According to r²SCAN+DMFT at 600 K with a fixed double counting, paramagnetic, with an assumed rate for phonons, cubic MnSb3 (No. 204) has an electrical resistivity at 600 K from dynamical mean-field theory of 185 micro-ohm cm and a S (DMFT, 600 K) of -19.2 uV/K.

At the r²SCAN+DMFT at 600 K with a fixed double counting, paramagnetic, with an assumed rate for phonons level, Nb4MoMn (P4/mmm) (double counting: fixed, bands: r2scan, kelvin: 600) (remark: with mostly assumed scattering) shows an electrical resistivity at 600 K from dynamical mean-field theory of 17.5 micro-ohm cm and a paramagnetic-state thermoelectric power at 600 K from dynamical mean-field theory of -5 uV/K.